Relaxed structures from a DFT study of a neutral Ga atom on Si's site in clean Si(001)-2×1, strained by −1.5% in its plane

They can include metastable forms and reference structures, such as a clean host or a free molecule. Learned potentials proposed many of the starting structures, and made any amorphous part.

A slab (GaH32Si223, net moment 1 μB), relaxed in r2SCAN+rVV10 with the first 64 atoms held:
256
Lattice="15.1441 0 0 0 15.1441 0 0 0 32.5" pbc="T T F"
H 1.122 1.893 6
H 2.664 1.893 6
H 4.908 1.893 6
H 6.45 1.893 6
H 8.694 1.893 6
H 10.236 1.893 6
H 12.48 1.893 6
H 14.022 1.893 6
H 1.122 5.679 6
H 2.664 5.679 6
H 4.908 5.679 6
H 6.45 5.679 6
H 8.694 5.679 6
H 10.236 5.679 6
H 12.48 5.679 6
H 14.022 5.679 6
H 1.122 9.465 6
H 2.664 9.465 6
H 4.908 9.465 6
H 6.45 9.465 6
H 8.694 9.465 6
H 10.236 9.465 6
H 12.48 9.465 6
H 14.022 9.465 6
H 1.122 13.251 6
H 2.664 13.251 6
H 4.908 13.251 6
H 6.45 13.251 6
H 8.694 13.251 6
H 10.236 13.251 6
H 12.48 13.251 6
H 14.022 13.251 6
Si 0 1.893 6.98
Si 3.786 1.893 6.98
Si 7.572 1.893 6.98
Si 11.358 1.893 6.98
Si 0 5.679 6.98
Si 3.786 5.679 6.98
Si 7.572 5.679 6.98
Si 11.358 5.679 6.98
Si 0 9.465 6.98
Si 3.786 9.465 6.98
Si 7.572 9.465 6.98
Si 11.358 9.465 6.98
Si 0 13.251 6.98
Si 3.786 13.251 6.98
Si 7.572 13.251 6.98
Si 11.358 13.251 6.98
Si 0 0 8.354
Si 3.786 0 8.354
Si 7.572 0 8.354
Si 11.358 0 8.354
Si 0 3.786 8.354
Si 3.786 3.786 8.354
Si 7.572 3.786 8.354
Si 11.358 3.786 8.354
Si 0 7.572 8.354
Si 3.786 7.572 8.354
Si 7.572 7.572 8.354
Si 11.358 7.572 8.354
Si 0 11.358 8.354
Si 3.786 11.358 8.354
Si 7.572 11.358 8.354
Si 11.358 11.358 8.354
Si 1.894 0 9.722
Si 5.68 0 9.729
Si 9.465 0 9.722
Si 13.251 -0.001 9.729
Si 1.893 3.787 9.722
Si 5.679 3.786 9.729
Si 9.465 3.786 9.722
Si 13.251 3.786 9.729
Si 1.893 7.572 9.723
Si 5.679 7.571 9.73
Si 9.465 7.572 9.722
Si 13.251 7.571 9.73
Si 1.893 11.36 9.725
Si 5.679 11.358 9.73
Si 9.465 11.358 9.723
Si 13.25 11.358 9.73
Si 1.894 1.894 11.091
Si 5.681 1.893 11.104
Si 9.465 1.894 11.091
Si 13.25 1.893 11.104
Si 1.893 5.679 11.095
Si 5.68 5.678 11.107
Si 9.465 5.679 11.093
Si 13.25 5.678 11.107
Si 1.893 9.465 11.092
Si 5.68 9.464 11.106
Si 9.465 9.465 11.092
Si 13.25 9.464 11.106
Si 1.893 13.255 11.098
Si 5.681 13.251 11.106
Si 9.465 13.252 11.093
Si 13.249 13.251 11.106
Si 0.008 1.893 12.468
Si 3.78 1.894 12.47
Si 7.581 1.893 12.472
Si 11.349 1.895 12.472
Si 0.006 5.677 12.475
Si 3.779 5.677 12.475
Si 7.581 5.678 12.475
Si 11.349 5.678 12.474
Si 0.007 9.463 12.472
Si 3.779 9.464 12.472
Si 7.581 9.463 12.473
Si 11.35 9.465 12.473
Si 0.004 13.255 12.476
Si 3.782 13.252 12.476
Si 7.581 13.252 12.475
Si 11.349 13.253 12.474
Si 0 0.007 13.848
Si 3.776 0.005 13.847
Si 7.582 0.003 13.848
Si 11.338 0.004 13.848
Si 0.015 3.781 13.846
Si 3.78 3.783 13.848
Si 7.59 3.784 13.849
Si 11.347 3.786 13.849
Si 0.005 7.571 13.848
Si 3.772 7.571 13.847
Si 7.581 7.57 13.849
Si 11.339 7.572 13.848
Si 0.02 11.357 13.844
Si 3.781 11.356 13.847
Si 7.591 11.357 13.847
Si 11.349 11.359 13.846
Si 5.68 0.009 15.201
Si 13.236 0.022 15.203
Si 1.897 3.775 15.243
Si 5.686 3.783 15.198
Si 13.255 3.785 15.196
Si 1.888 7.565 15.243
Si 5.676 7.57 15.198
Si 13.241 7.575 15.198
Si 1.9 11.35 15.244
Si 5.688 11.354 15.197
Si 9.471 11.358 15.249
Si 13.259 11.366 15.189
Si 1.887 15.138 15.234
Si 9.46 0.007 15.252
Si 9.469 3.786 15.253
Si 9.46 7.571 15.251
Si 13.259 13.264 16.546
Si 1.888 1.876 16.622
Si 5.689 1.9 16.577
Si 9.461 1.898 16.646
Si 13.222 1.911 16.586
Si 1.893 5.668 16.624
Si 5.68 5.675 16.561
Si 9.462 5.678 16.638
Si 13.25 5.677 16.557
Si 1.898 9.455 16.628
Si 5.688 9.461 16.565
Si 9.466 9.464 16.635
Si 13.25 9.475 16.554
Si 1.898 13.248 16.62
Si 5.681 13.253 16.552
Si 9.467 13.255 16.628
Si 3.815 1.863 17.961
Si 7.545 1.91 18.002
Si 11.365 1.932 18.021
Si 15.101 1.882 17.961
Si 3.819 5.654 17.963
Si 7.532 5.676 17.978
Si 11.396 5.679 17.97
Si 15.109 5.671 17.961
Si 3.828 9.44 17.967
Si 7.543 9.456 17.983
Si 11.399 9.482 17.97
Si 15.108 9.463 17.96
Si 3.825 13.238 17.96
Si 7.535 13.255 17.963
Si 11.406 13.275 17.951
Si 15.115 13.255 17.956
Si 3.799 3.751 19.326
Si 15.053 3.773 19.326
Si 3.879 7.541 19.339
Si 11.461 7.577 19.326
Si 15.121 7.567 19.33
Si 3.824 11.341 19.327
Si 7.495 11.365 19.338
Si 11.402 11.393 19.326
Si 15.077 11.362 19.324
Si 3.872 15.119 19.347
Si 7.538 15.14 19.348
Si 15.111 15.138 19.342
Si 11.436 0.008 19.351
Si 7.489 3.809 19.389
Si 11.326 3.84 19.417
Si 7.551 7.56 19.361
Si 9.489 0.049 20.608
Si 1.849 3.765 20.59
Si 1.927 7.563 20.59
Si 9.532 7.611 20.591
Si 1.875 11.348 20.59
Si 9.451 11.455 20.582
Si 1.922 15.135 20.601
Si 9.379 3.949 20.747
Si 5.611 3.74 20.818
Si 13.219 3.769 20.813
Si 5.711 7.515 20.834
Si 13.295 7.56 20.815
Si 5.647 11.329 20.812
Si 13.238 11.374 20.799
Si 5.714 15.109 20.838
Si 13.283 15.137 20.829
Si 9.461 1.955 21.945
Si 1.867 5.664 21.927
Si 1.912 9.456 21.944
Si 9.478 9.539 21.861
Si 1.897 13.237 21.942
Si 1.892 1.882 21.958
Si 9.46 13.314 21.999
Si 13.25 1.885 22.238
Si 5.628 5.604 22.235
Si 13.308 5.653 22.219
Si 9.447 5.904 22.17
Si 5.679 9.427 22.207
Si 13.305 9.475 22.19
Si 5.685 13.202 22.247
Si 13.257 13.242 22.245
Si 5.682 1.853 22.25
Si 7.717 9.422 23.374
Si 11.297 9.455 23.394
Si 3.687 1.753 23.516
Si 7.703 1.815 23.485
Si 11.249 1.778 23.483
Si 0.096 1.993 23.51
Si 0.117 5.544 23.507
Si 11.376 5.683 23.537
Si 3.641 5.756 23.466
Si 3.704 9.323 23.502
Si 0.123 9.573 23.495
Si 0.112 13.124 23.499
Si 3.684 13.331 23.497
Si 11.275 13.378 23.537
Si 7.645 12.969 23.564
Ga 7.386 5.259 23.824
Si 2.778 3.754 24.245
Si 8.389 7.323 24.152
Si 0.996 7.559 24.233
Si 2.801 11.324 24.242
Si 10.339 11.381 24.238
Si 8.59 14.95 24.217
Si 0.993 15.131 24.244
Si 10.343 3.741 24.287
Si 10.656 7.586 24.636
Si 10.786 0.009 25.022
Si 0.571 3.767 25.014
Si 3.206 7.534 24.981
Si 8.139 11.144 24.983
Si 0.589 11.345 25.003
Si 3.203 15.111 24.999
Si 8.204 3.463 25.127

A slab (GaH32Si223, net moment 1 μB), relaxed in r2SCAN+rVV10 with the first 64 atoms held:
256
Lattice="15.1441 0 0 0 15.1441 0 0 0 32.5" pbc="T T F"
H 1.122 1.893 6
H 2.664 1.893 6
H 4.908 1.893 6
H 6.45 1.893 6
H 8.694 1.893 6
H 10.236 1.893 6
H 12.48 1.893 6
H 14.022 1.893 6
H 1.122 5.679 6
H 2.664 5.679 6
H 4.908 5.679 6
H 6.45 5.679 6
H 8.694 5.679 6
H 10.236 5.679 6
H 12.48 5.679 6
H 14.022 5.679 6
H 1.122 9.465 6
H 2.664 9.465 6
H 4.908 9.465 6
H 6.45 9.465 6
H 8.694 9.465 6
H 10.236 9.465 6
H 12.48 9.465 6
H 14.022 9.465 6
H 1.122 13.251 6
H 2.664 13.251 6
H 4.908 13.251 6
H 6.45 13.251 6
H 8.694 13.251 6
H 10.236 13.251 6
H 12.48 13.251 6
H 14.022 13.251 6
Si 0 1.893 6.98
Si 3.786 1.893 6.98
Si 7.572 1.893 6.98
Si 11.358 1.893 6.98
Si 0 5.679 6.98
Si 3.786 5.679 6.98
Si 7.572 5.679 6.98
Si 11.358 5.679 6.98
Si 0 9.465 6.98
Si 3.786 9.465 6.98
Si 7.572 9.465 6.98
Si 11.358 9.465 6.98
Si 0 13.251 6.98
Si 3.786 13.251 6.98
Si 7.572 13.251 6.98
Si 11.358 13.251 6.98
Si 0 0 8.354
Si 3.786 0 8.354
Si 7.572 0 8.354
Si 11.358 0 8.354
Si 0 3.786 8.354
Si 3.786 3.786 8.354
Si 7.572 3.786 8.354
Si 11.358 3.786 8.354
Si 0 7.572 8.354
Si 3.786 7.572 8.354
Si 7.572 7.572 8.354
Si 11.358 7.572 8.354
Si 0 11.358 8.354
Si 3.786 11.358 8.354
Si 7.572 11.358 8.354
Si 11.358 11.358 8.354
Si 1.893 -0.001 9.724
Si 5.68 0 9.73
Si 9.465 0 9.722
Si 13.251 0.001 9.73
Si 1.893 3.786 9.723
Si 5.679 3.787 9.729
Si 9.465 3.786 9.722
Si 13.251 3.786 9.73
Si 1.893 7.572 9.722
Si 5.68 7.572 9.729
Si 9.465 7.572 9.722
Si 13.251 7.572 9.729
Si 1.893 11.358 9.723
Si 5.679 11.358 9.729
Si 9.465 11.358 9.722
Si 13.251 11.358 9.729
Si 1.893 1.893 11.093
Si 5.68 1.894 11.106
Si 9.465 1.893 11.093
Si 13.251 1.894 11.107
Si 1.893 5.679 11.094
Si 5.68 5.679 11.106
Si 9.465 5.679 11.092
Si 13.25 5.68 11.106
Si 1.894 9.465 11.092
Si 5.68 9.464 11.105
Si 9.465 9.464 11.092
Si 13.25 9.465 11.105
Si 1.893 13.25 11.096
Si 5.68 13.251 11.106
Si 9.464 13.251 11.092
Si 13.249 13.251 11.105
Si 0.008 1.894 12.474
Si 3.78 1.895 12.473
Si 7.581 1.894 12.474
Si 11.35 1.894 12.474
Si 0.007 5.68 12.473
Si 3.78 5.68 12.473
Si 7.581 5.68 12.474
Si 11.349 5.68 12.474
Si 0.007 9.464 12.471
Si 3.78 9.464 12.472
Si 7.581 9.463 12.473
Si 11.349 9.464 12.473
Si 0.004 13.249 12.473
Si 3.781 13.251 12.475
Si 7.581 13.25 12.474
Si 11.348 13.251 12.474
Si 0.01 -0.001 13.845
Si 3.774 0.003 13.847
Si 7.583 0 13.847
Si 11.34 0 13.847
Si 0.015 3.788 13.848
Si 3.779 3.788 13.848
Si 7.591 3.787 13.848
Si 11.348 3.788 13.849
Si 0.008 7.573 13.848
Si 3.772 7.573 13.848
Si 7.582 7.572 13.849
Si 11.339 7.572 13.849
Si 0.008 11.354 13.846
Si 3.78 11.356 13.846
Si 7.589 11.355 13.847
Si 11.345 11.357 13.847
Si 1.891 0.002 15.243
Si 5.679 0.002 15.199
Si 9.461 0.001 15.249
Si 13.247 -0.001 15.191
Si 1.898 3.791 15.244
Si 5.687 3.788 15.197
Si 13.254 3.789 15.197
Si 1.889 7.576 15.245
Si 5.677 7.571 15.2
Si 13.244 7.572 15.196
Si 13.247 11.348 15.2
Si 1.895 11.36 15.236
Si 5.687 11.352 15.198
Si 9.47 3.789 15.251
Si 9.459 7.571 15.252
Si 9.468 11.354 15.25
Si 1.894 1.896 16.624
Si 5.688 1.897 16.563
Si 9.468 1.895 16.635
Si 13.251 1.891 16.555
Si 1.894 5.684 16.63
Si 5.684 5.679 16.565
Si 9.465 5.68 16.64
Si 13.248 5.683 16.562
Si 1.887 9.474 16.622
Si 5.683 9.461 16.569
Si 9.459 9.462 16.641
Si 13.232 9.455 16.573
Si 1.899 13.25 16.622
Si 5.683 13.248 16.556
Si 9.466 13.249 16.63
Si 13.254 13.248 16.552
Si 3.824 1.897 17.96
Si 7.543 1.903 17.981
Si 11.4 1.894 17.97
Si 15.108 1.897 17.961
Si 3.824 5.689 17.968
Si 7.537 5.68 17.982
Si 11.395 5.682 17.979
Si 15.107 5.684 17.966
Si 11.375 9.443 17.997
Si 3.814 9.479 17.96
Si 7.537 9.455 17.99
Si 15.102 9.471 17.961
Si 3.827 13.247 17.964
Si 7.536 13.245 17.968
Si 11.399 13.245 17.961
Si 15.114 13.252 17.955
Si 3.867 0 19.327
Si 15.122 -0.001 19.327
Si 3.82 3.79 19.332
Si 11.398 3.787 19.346
Si 15.062 3.789 19.337
Si 3.849 7.594 19.331
Si 15.097 7.582 19.333
Si 11.394 11.357 19.342
Si 15.072 11.365 19.333
Si 7.542 15.141 19.336
Si 11.45 15.138 19.332
Si 7.508 3.794 19.368
Si 11.392 7.548 19.395
Si 7.53 7.561 19.374
Si 3.83 11.362 19.35
Si 7.493 11.357 19.352
Si 1.927 -0.001 20.592
Si 1.866 3.785 20.59
Si 9.462 3.79 20.631
Si 1.904 7.579 20.592
Si 9.443 11.335 20.605
Si 1.871 11.36 20.599
Si 9.502 15.112 20.587
Si 9.448 7.502 20.697
Si 5.643 3.807 20.82
Si 13.23 3.795 20.829
Si 5.675 7.6 20.82
Si 13.275 7.582 20.826
Si 5.659 11.361 20.846
Si 13.233 11.368 20.813
Si 5.705 15.141 20.808
Si 13.297 15.142 20.808
Si 1.906 1.893 21.941
Si 9.539 1.864 21.922
Si 1.853 5.681 21.933
Si 1.902 13.254 21.948
Si 1.901 9.467 21.951
Si 9.467 9.453 21.972
Si 9.479 13.232 21.954
Si 9.472 5.592 22.112
Si 5.655 1.897 22.203
Si 13.282 1.884 22.219
Si 5.587 5.709 22.206
Si 13.267 5.697 22.241
Si 13.269 9.485 22.227
Si 5.687 13.268 22.246
Si 13.268 13.257 22.229
Si 5.703 9.474 22.273
Si 7.672 1.914 23.418
Si 3.688 1.787 23.505
Si 11.3 1.796 23.477
Si 0.117 2.005 23.493
Si 0.096 5.57 23.503
Si 3.626 5.813 23.475
Si 11.319 5.79 23.547
Si 3.69 9.36 23.51
Si 11.287 9.397 23.498
Si 0.109 9.584 23.502
Si 0.112 13.143 23.502
Si 7.686 13.18 23.512
Si 3.691 13.371 23.508
Si 11.28 13.368 23.498
Si 7.704 9.648 23.555
Ga 7.42 5.82 23.683
Si 1.002 0.003 24.244
Si 8.671 -0.001 24.224
Si 2.788 3.796 24.233
Si 0.987 7.576 24.246
Si 2.794 11.366 24.246
Si 8.536 3.886 24.254
Si 8.652 7.693 24.322
Si 10.378 11.386 24.256
Si 10.817 3.776 24.613
Si 3.213 0.007 25.005
Si 10.865 0.017 24.992
Si 0.58 3.785 24.994
Si 3.196 7.577 25.003
Si 10.873 7.622 24.987
Si 0.583 11.365 25.002
Si 8.17 11.432 25.033
